Calculated properties

| crystal | space group | functional | result |
|---|---|---|---|
| Zr4Ga2S | C2/m | r²SCAN | second-highest principal plasma energy divided by the highest 0.99; solar absorptivity of a planar surface 47 %; T_vis (daylight, 200 nm thick film) 0.00 %; −ε′/ε″ (555 nm) 0.00; optical reflectance for 555 nm light 50 %; polarization-dependent reflectance difference (555 nm) 7 points |
| HfNb3C4 | Pm-3m | r²SCAN | second-highest principal plasma energy divided by the highest 1; solar absorptivity of a planar surface 42 %; T_vis (daylight, 10 nm thick film) 44 %; −ε′/ε″ (633 nm) 0.07; optical reflectance for 633 nm light 43 %; polarization-dependent reflectance difference (633 nm) 0 points |
| Mg2Pd3In3 | P63/mcm | r²SCAN | second-highest principal plasma energy divided by the highest 0.96; solar absorptivity of a planar surface 31 %; T_vis (daylight, 10 nm thick film) 20 %; −ε′/ε″ (633 nm) 0.72; optical reflectance for 633 nm light 73 %; polarization-dependent reflectance difference (633 nm) 5 points |
| Zr4TaC4 | I4/m | r2SCAN+rVV10 | second-highest principal plasma energy divided by the highest 1; solar absorptivity of a planar surface 51 %; T_vis (daylight, 10 nm thick film) 31 %; −ε′/ε″ (633 nm) 0.00; optical reflectance for 633 nm light 46 %; polarization-dependent reflectance difference (633 nm) 6 points |
| Nb3Mo2Ru | P-3m1 | r²SCAN | second-highest principal plasma energy divided by the highest 0.96; solar absorptivity of a planar surface 34 %; T_vis (daylight, 200 nm thick film) 0.00 %; −ε′/ε″ (555 nm) 0.13; optical reflectance for 555 nm light 63 %; polarization-dependent reflectance difference (555 nm) 1 points |
| Mo2C | P-31m | r2SCAN+rVV10 | second-highest principal plasma energy divided by the highest 1; solar absorptivity of a planar surface 38 %; T_vis (daylight, 10 nm thick film) 18 %; −ε′/ε″ (633 nm) 0.00; optical reflectance for 633 nm light 57 %; polarization-dependent reflectance difference (633 nm) 3 points |
| ZrNi4Zn | F-43m | r²SCAN | second-highest principal plasma energy divided by the highest 1; solar absorptivity of a planar surface 37 %; T_vis (daylight, 10 nm thick film) 29 %; −ε′/ε″ (800 nm) 0.361; optical reflectance for 800 nm light 69 %; polarization-dependent reflectance difference (800 nm) 0 points |
| BaPdGe2 | Cmcm | r²SCAN | second-highest principal plasma energy divided by the highest 0.82; solar absorptivity of a planar surface 46 %; T_vis (daylight, 10 nm thick film) 40 %; −ε′/ε″ (633 nm) 0.12; optical reflectance for 633 nm light 49 %; polarization-dependent reflectance difference (633 nm) 12 points |
| Au4Si | I-42m | r²SCAN | second-highest principal plasma energy divided by the highest 0.80; solar absorptivity of a planar surface 37 %; T_vis (daylight, 10 nm thick film) 20 %; −ε′/ε″ (633 nm) 0.34; optical reflectance for 633 nm light 64 %; polarization-dependent reflectance difference (633 nm) 13 points |
| gamma-ZrH | P42/mmc | r²SCAN | second-highest principal plasma energy divided by the highest 0.62; solar absorptivity of a planar surface 46 %; T_vis (daylight, 10 nm thick film) 28 %; −ε′/ε″ (633 nm) 0.00; optical reflectance for 633 nm light 50 %; polarization-dependent reflectance difference (633 nm) 5 points |
| alpha-LuAlB4 | - | r²SCAN | second-highest principal plasma energy divided by the highest 0.61; solar absorptivity of a planar surface 45 %; T_vis (daylight, 10 nm thick film) 42.3 %; −ε′/ε″ (555 nm) 0.00; optical reflectance for 555 nm light 46 %; polarization-dependent reflectance difference (555 nm) 32 points |
| Ca2Al3Ge | R-3m | r²SCAN | second-highest principal plasma energy divided by the highest 1; solar absorptivity of a planar surface 36 %; T_vis (daylight, 10 nm thick film) 23 %; −ε′/ε″ (532 nm) 0.33; optical reflectance for 532 nm light 59 %; polarization-dependent reflectance difference (532 nm) 8 points |